{"formula": "Ni₆SiO₈", "sg": "Fm3̄m, No. 225", "xc": "r²SCAN+U", "volume [Å³/atom]": 9.5}